Simulation summary

Ca₂ZnNAs [P2₁/m, monoclinic] was studied in r2SCAN, where its mean atomic volume equals 19.7 Å³ per atom.